## wurtzite GaN (P63mc), Ca on Ga's site next to interstitial F, charge -2, atom: Ca with 1 F at 2.08 Å and 4 N at 2.23 to 2.34 Å, part of the defect
PBEsol ΔSCF on r²SCAN geometries results
remark: such values missed their lab check, which had only other elements
core-level Ca 2p binding-energy shift (relative to Ca on Ga's site at charge -1): -0.41 eV

## non-crystalline In–Ga–Zn oxide with [In]:[Ga]:[Zn] = 1:3:2, O atom (bonded to 1 Ga and 2 Zn; 3.21 Å from the defect) at an O vacancy (charge +2; the missing O was bonded to 3 Ga; nearest metals Ga at 1.9 Å, Ga at 2.1 Å, Ga at 2.4 Å, Ga at 3.3 Å and Ga at 3.3 Å)
LAK on r²SCAN geometries results
remark: such values missed their lab check; a learned potential made the glass; includes a lasting rearrangement of the glass
quadrupole coupling C_Q of ¹⁷O: 4.49 MHz

## near-interfacial V_O defect with one S atom added, a-Al<sub>2</sub>O<sub>3</sub> on a-SiO<sub>2</sub>, in the amorphous Al<sub>2</sub>O<sub>3</sub>, 0.6 Å away from interface 1
r²SCAN results
remark: one site in one model; one charge is only metastable; the glass itself may hold the carrier; includes a wider rearrangement of the stack; its depth differs with its charge; the same calculation in HSE06 missed its lab check
transition level above valence band of amorphous Al2O3 (+3/+2): -0.27 eV

## non-crystalline In–Ga–Zn oxide with [In]:[Ga]:[Zn] = 2:1:1, O atom (neighbours Ga at 1.86 Å (which has 4 O), Zn at 2.04 Å (5 O), In at 2.18 Å (6 O), In at 2.46 Å (6 O)), undefected host, quenched structure no. 7, broadening width 1 eV, energies corrected to reproduce the experimental peak in ZnO
r²SCAN with half a core hole results
remark: such values missed their lab check; a learned potential made the glass
onset of the O K-edge absorption (where the cross-section reaches 0.25 Mb): 531.78 eV
centroid of the O K-edge absorption (over 528 to 548 eV): 538.66 eV
peak energy of the O K-edge absorption (the only peak): 537.8 eV

## monoclinic HfO<sub>2</sub>(-111) hydroxylated to 2.3 bridged and 2.3 terminal OH groups/nm², C atom (in C12H30N4W; bonded to N and 3 C; C-N 1.51 Å, C-C 1.53 to 1.54 Å) of reacted W(NtBu)2(NMe2)2 (turned into C12H31N4OW (with OH from the slab, on Hf and O)), surface coverage 0.57 nm⁻²
HSE06 ΔSCF on r²SCAN+rVV10 geometries results
remark: its lab check passed, but had no case like this; other products may be lower
core-level C 1s binding energy (from the vacuum level of the adsorbate-free surface, calibrated to one measured line): 290.66 eV

## Ru at the Σ17 (410)[001] symmetric-tilt GB of fcc Cu, substitutional at Cu site, 3.79 solute atoms/nm²
PBEsol + Landauer transport results
remark: the same calculation in r2SCAN missed its lab check on pure metals' clean boundaries; what a magnetic solute adds depends strongly on the functional; the functionals differ on the solute's moment; may not be converged; its magnetic state is unsure
specific resistance of one spin channel alone (spin up): 1.07 fΩ m²
specific resistance of one spin channel alone (spin down): 1.07 fΩ m²

## rearranged form of amorphous Al2O3 with OH, then modified (OH replaced by Br: 0.9 per nm²), recoil ejection of Br from the surface, kick along the outward normal to the Br atom, which has 1 Br-Al bond to the surface and lies 0.55 Å below the highest atom, 1.11 nm² cell at 0 K, one trajectory after a recoil of 6.992 eV
r²SCAN molecular dynamics results
remark: the fragment may still share charge with the slab where its flight was stopped; a learned potential made the glass
greatest force pulling the Br back: 1.98 eV/Å
rise of the Br at the greatest force: 0.82 Å
angle of its flight from the normal (as the Br comes clear): 12 degrees
kinetic energy of its lateral motion (as the Br comes clear): 0.09 eV
kinetic energy of the slab (as the Br comes clear): 0.54 eV
largest displacement in the slab (as the Br comes clear): 0.62 Å

## ZrSiO4 (I41/amd), F on O's site next to a vacancy of Si, charge 0, spin 1/2, about Cs symmetry, nucleus: F with 2 Zr at 2.04 to 2.24 Å, part of the defect, 2.65 Å from the atom with the most spin
r²SCAN on HSE06 geometries results
net spin on the atom (in its Voronoi cell): 0.000 electrons

## gaseous Se(NH2)(OtBu), name: amido(tert-butoxo)selenium
binary-encounter-Bethe (BEB) theory on Hartree-Fock orbitals with an ωB97M-V threshold results
remark: not checked against measurements
total electron-impact ionization cross section at 10 eV: 0.381 Å²
total electron-impact ionization cross section at 12 eV: 0.922 Å²
total electron-impact ionization cross section at 15 eV: 2.37 Å²
total electron-impact ionization cross section at 20 eV: 6.08 Å²
total electron-impact ionization cross section at 30 eV: 11.8 Å²
total electron-impact ionization cross section at 50 eV: 16.8 Å²

## GaP(110) at zero adsorbate coverage, etch step *PH + HF(g) → F (on 1 Ga) + *PH-H (HF splitting its H-F bond; once the site has reacted with 1 HF), 1.25 nm^2 surface supercell
rev-vdW-DF2//r²SCAN+rVV10 results
remark: not checked against measurements; a higher saddle may lie on the way
activation barrier (from the adsorbed state): 1.23 eV
transition-state energy (relative to the separated reactants): 0.31 eV
reverse barrier: 0.25 eV

## amorphous In-Ga-Zn oxide (In:Ga:Zn = 2:3:1), Zn atom (neighbours O at 1.99, 2.00, 2.04, 2.13 and 2.25 Å; nearest metal Ga at 2.66 Å; 4.32 Å from the defect) at an O vacancy holding one H (charge 0; as H on metal; the missing O was bonded to 1 In, 2 Ga and 1 Zn; nearest metals Ga at 1.8 Å, Ga at 2.2 Å, In at 2.4 Å, Zn at 2.9 Å and Ga at 3.6 Å)
HSE06 on r²SCAN geometries results
remark: not checked against measurements; a learned potential made the glass; it may ionize in a larger cell; the isotropic part lacks core polarization; this form is never the stable one in HSE06
isotropic ⁶⁷Zn hyperfine coupling: 76.8 MHz
principal ⁶⁷Zn hyperfine value (smallest in size): 70.9 MHz
principal ⁶⁷Zn hyperfine value (middle in size): 72.6 MHz
principal ⁶⁷Zn hyperfine value (largest in size): 87.0 MHz

## AlN(10-10), with one NH2 on each top Al and one H on each top N, band of the symmetric N-H stretch of weakly hydrogen-bonded NH2 bonded to Al (4 modes per cell) at the reacting site before the step N-H* + Hf(NMe2)4 → N-Hf(NMe2)3* + HNMe2, 0.9 nm² cell
r²SCAN+rVV10 results
remark: not checked against measurements
infrared intensity (per cell, field normal to the surface): 1.0 km/mol

## molybdenum (Mo) (Im-3m), Ti_Mo–Cl_Mo defect pair, 108-atom host supercell
RPBE on rescaled r²SCAN geometries results
remark: the same calculation in r2SCAN missed its lab check on indium's pairs in Cu and Ag
binding energy (of the most stable configuration found, positive if they attract): 0.176 eV

## SiO<sub>2</sub>/Si(001) (model 3), Si atom (bonded to 3 O at 1.61 to 1.65 Å and 1 Si at 2.53 Å; 1.3 Å from the defect's centre; 5.6 Å into the amorphous SiO2 from the other interface) at an O vacancy (charge 0; 5.6 Å into the amorphous SiO2 from the interface) in a stack
r²SCAN ΔSCF on HSE06 geometries results
remark: atoms' shifts narrowly missed their lab check; one small model of the interface; the frozen core made Si's shifts 12% too large in test molecules; includes this model's interface dipole
core-level Si 2p binding-energy shift (relative to the mean line inside the Si without the defect): 3.76 eV

## amorphous GaZnO_x (Ga/Zn = 5/1), Ga atom (bonded to 4 O; to 5 O without the defect; 2.97 Å from the defect) at interstitial H (charge -1; as a hydroxyl; nearest metals Ga at 2.4 Å, Zn at 2.5 Å, Zn at 2.5 Å, Ga at 2.6 Å and Ga at 2.7 Å)
r²SCAN results
remark: such values missed their lab check; a learned potential made the glass; metals trap two of the electrons; includes a lasting rearrangement of the glass
quadrupole coupling C_Q of ⁷¹Ga: 29.2 MHz
field-gradient asymmetry η: 0.39

## non-crystalline In–Ga–Zn oxide with [In]:[Ga]:[Zn] = 5:1:3, In atom (neighbours O at 2.03, 2.12, 2.20, 2.22 and 2.25 Å; nearest metal Zn at 3.14 Å; 2.03 Å from the defect) at an O vacancy with one H 2.4 Å away (charge 0; as H on metal; the missing O was bonded to 2 In, 1 Ga and 1 Zn; the metals nearest to the vacant site are In at 2.0 Å, In at 2.0 Å, In at 2.6 Å, In at 3.3 Å and Ga at 3.5 Å)
LAK on r²SCAN geometries results
remark: not checked against measurements; a learned potential made the glass; the structure isn't a minimum in HSE06; it may ionize in a larger cell; the isotropic part lacks core polarization; this form is never the stable one in HSE06
isotropic ¹¹⁵In hyperfine coupling: 914 MHz
principal ¹¹⁵In hyperfine value (smallest in size): 875 MHz
principal ¹¹⁵In hyperfine value (middle in size): 878 MHz
principal ¹¹⁵In hyperfine value (largest in size): 989 MHz

## sphalerite-type Zn<sub>0.67</sub>Mg<sub>0.33</sub>O with Se on 4.17% of the anion positions, unstressed, disorder represented by a single Zn<sub>32</sub>Mg<sub>16</sub>O<sub>46</sub>Se<sub>2</sub> quasirandom cell
PBEsol results
remark: not checked against measurements
energy relative to the wurtzite phase: 20.5 meV per formula unit

## Ta<sub>4</sub>N<sub>5</sub> (I4/m), Ta-site Ni, rich limits from the elemental reference phases or the onset of spontaneous vacancy formation, neglecting secondary compound phases
RPBE on r²SCAN geometries results
remark: not checked against measurements
solution energy (Ta-rich, Ni from bulk Ni): 3.04 eV
solution energy (N-rich, Ni from bulk Ni): 1.27 eV

## α-quartz SiO<sub>2</sub>(0001) with 9.7 F per nm², after replacing 1.4 O per nm² by 2 F each, reaction O(surface) + F2(g) → 2 F(surface) + 1/2 O2(g), 1.44 nm^2 surface supercell
RPBE//r²SCAN+rVV10 results
remark: not checked against measurements
mean reaction energy (from zero up to this coverage): -3.66 eV

## shorted Hf<sub>0.5</sub>Zr<sub>0.5</sub>O<sub>2</sub>-based FeCAP (Pca21 phase, (111) orientation) with Rh(111) electrodes, 6 cation planes thick, ordered alloy, fcc Rh strained to fit the film, abrupt single-domain model, polarization counted from cubic fluorite, with 1/2 O removed and 1/2 N added for each outermost cation at its top interface, polarized toward the top interface, at the interface that the polarization points toward
r²SCAN+rVV10 results
remark: not checked against measurements
greatest height of the film's O beyond its outermost cations: 0.46 Å

## Mo-site La in free-standing 2H-MoSe<sub>2</sub> single layer
dielectric-dependent range-separated hybrid r²SCAN results
remark: a charge is only barely stable; such values missed their lab check
transition level above valence band (+1/0): 0.14 eV
transition level below conduction band (+1/0): 2.30 eV
transition level relative to the vacuum level (+1/0): -5.85 eV

## clean nickel (111) surface, ordered monolayer of the amine C18H39N (R-NH2 → RNH2*, R = octadecyl), molecular coverage 5.5 nm⁻², 2 per periodic cell
optB88-vdW on rev-vdW-DF2 geometries results
remark: not checked against measurements; uncertain by about 0.2 μB
change in the ferromagnetic slab's spin moment on coating: -0.2 μB per molecule

## free-standing wurtzite (P6_3mc) GaN(0001) slab with 7 cation layers, 2×2 cell (35 Å²), OH⁻ on the +P face and H⁺ on the −P face, 3 each, 1 Al-for-Ga substitution(s) in the middle layers
one-shot HSE06 on r²SCAN+rVV10 orbitals and geometries results
remark: not checked against measurements; sensitive to the arrangement of H; the k-mesh can miss a band edge
ionisation energy (polarization's positive face): 5.71 eV
ionisation energy (polarization's negative face): 4.70 eV
electron affinity (polarization's positive face): 2.62 eV
electron affinity (polarization's negative face): 1.61 eV
calculated band gap (counting any surface states): 3.09 eV

## amorphous In-Zn oxide (In:Zn = 1:3), O atom (neighbours Zn at 1.91 Å (which has 4 O), Zn at 1.92 Å (4 O), In at 2.09 Å (6 O)), defect-free, quenched sample 6, 1 eV broadening, energy scale calibrated to ZnO's measured peak
LAK with a full core hole on r²SCAN geometries results
remark: such values missed their lab check; a learned potential made the glass
onset of the O K-edge absorption (where the cross-section reaches 0.25 Mb): 531.60 eV
centroid of the O K-edge absorption (over 528 to 548 eV): 538.22 eV
peak energy of the O K-edge absorption (1st of 2 peaks): 533.7 eV
peak energy of the O K-edge absorption (2nd of 2 peaks): 536.1 eV

## diamond(111), with one H on each top C atom, gain peak (mostly the rock of CH3 bonded to N; the 2nd highest in wavenumber of 3 such) in the infrared difference spectrum (after less before, reacting groups only, field normal to the surface, 20 cm-1 line width) of the step C-H* + Hf(NMe2)4 → C-Hf(NMe2)3* + HNMe2, 0.9 nm² cell
r²SCAN+rVV10 results
remark: the product may have lower forms
harmonic wavenumber: 1143 cm-1

## (La, Li) co-doped CaTiO<sub>3</sub> perovskite (1 La and 1 Li on Ca sites per 8 f.u.), most stable configuration found, stress-free, Pm symmetry
PBEsol results
remark: not checked against measurements
calculated band gap: 2.53 eV

## non-crystalline In–Ga–Zn oxide with [In]:[Ga]:[Zn] = 3:1:1, In atom (bonded to 6 O at 2.06 to 2.31 Å), quenched structure 7, no defects
HSE06 on r²SCAN geometries results
remark: such values missed their lab check, which had only other elements; a learned potential made the glass
quadrupole coupling C_Q of ¹¹⁵In: -148 MHz

## shorted Hf<sub>0.5</sub>Zr<sub>0.5</sub>O<sub>2</sub>-based FeCAP (Pca21 phase, (111) orientation) with Ir(111) electrodes, 6 cation planes thick, ordered alloy, fcc Ir strained to fit the film, abrupt single-domain model, polarization counted from cubic fluorite, polarized from bottom to top, with one O vacancy just above cation plane 1 from the bottom (by its place in the cubic fluorite), on a site that is fourfold in the bulk, one per 45 Å², neutral cell
PBEsol with a finer k-mesh on r²SCAN+rVV10 geometries results
remark: not checked against measurements; includes a local reversal of the film's polarization
vacancy formation energy (relative to O2 at 0 K, uncorrected): 3.67 eV

## H_O in a-InNbO (In:Nb = 5:1), averaged over sites, E<sub>F</sub> = CBM, ½O<sub>2</sub> and ½H<sub>2</sub> references
HSE06 (relaxed in HSE06) results
remark: a learned potential made the glass; not checked against measurements; single trapped electrons weren't searched, and may be lower in hybrids
formation energy (charge +1): 3.07 eV

## gaseous CHFCl2, name: dichlorofluoromethane
binary-encounter-Bethe (BEB) theory on G0W0 levels//ωB97X-D3(BJ) results
remark: not checked against measurements
electron-impact ionization rate coefficient (Maxwellian electrons, kT = 2 eV): 1.1e-16 m³/s
electron-impact ionization rate coefficient (Maxwellian electrons, kT = 3 eV): 1.2e-15 m³/s
electron-impact ionization rate coefficient (Maxwellian electrons, kT = 5 eV): 9.8e-15 m³/s
electron-impact ionization rate coefficient (Maxwellian electrons, kT = 10 eV): 5.8e-14 m³/s

## wet-etch step in which aqueous H<sub>2</sub>O<sub>2</sub> breaks the Ge-O bond of the GeO<sub>2</sub> cluster model Ge(OGeH<sub>3</sub>)<sub>2</sub>(OH)-OGeH<sub>3</sub> while keeping its own O-O bond, extra explicit waters: 3, etchant: 1 M, mechanism: associative
LC-ωPBE-D3(BJ)/SMD//B3LYP-D4 results
remark: this method missed its lab check; the change with temperature is unreliable
log10 of the Eyring rate per bond in s⁻¹ (80 °C, 1 mol/L of etchant): 0.2

## aqueous cleavage of the Si-Si bond of SiH(OSiH3)(SiH3)-SiH3 (a cluster model of silicon's native oxide) by OH⁻ with N(CH3)4⁺, 3 additional explicit water molecules, 1 M preassociated etchant, associative pathway
PBE0-D3(BJ)/SMD//B3LYP-D4 results
remark: this method missed its lab check; the change with temperature is unreliable; rough, as its top isn't a saddle
log10 of the Eyring rate per bond in s⁻¹ (80 °C, 1 mol/L of preassociated etchant): 7.3